DFT results

Calculations on FeMnYb2O6 [No. 14] with a test of r2SCAN's magnetic order (no splitting calculated) (remark: not an altermagnet) yield an average altermagnetic spin splitting (HSE06) of 0.000 eV. Calculations on AgPt3O [No. 12] with r2SCAN (remark: the magnetic order is undecided) yield a maximum local magnetic moment of 0.06 μB, a magnetisation μ0M of 0.01 T and an absolute value of the spin polarization at EF of 0.00 %. With HSE06, we obtain for RuNaSiO5 [No. 15] a calculated smallest direct gap of 2.46 eV. With r2SCAN, we obtain for RuIn2O5 [No. 2] an atomic volume of 12.4 Å³ per atom. With r2SCAN+rVV10, we obtain for Ga3Se4 [No. 9] an atomic volume of 25.1 Å³ per atom. Calculations on Ni3CoWTa3B4 [No. 6] with r2SCAN yield a net magnetization of 0.00 Bohr magnetons per atom. With r2SCAN+DMFT at 600 K with a fixed double counting, we obtain for Lu2FeCoC2 [P-4m2] (double counting: fixed, bands: r2scan, kelvin: 600) a magnetic-ion share of the DMFT DOS at the gap edge where that share is smaller (0 if gapless or if a wide band sets the gap) of 0.00 %. With r2SCAN, we obtain for Tb2Cu3Cr3Te6 [P-3m1] an atomic volume of 24.0 Å³ per atom.